Computed values

crystal & system & theory & largest ∠C–Ga–N [°] \\
\hline
gaseous GaMe3(NH3)⁺ & doublet, cation of: amminetrimethylgallium & ωB97X-D3(BJ) & 105 \\